{"formula": "ZrTi5N6(131)", "sg": "#12", "xc": "BEEF-vdW, on RPBE's structures", "adsorption energy of O by BEEF-vdW [eV]": -0.90}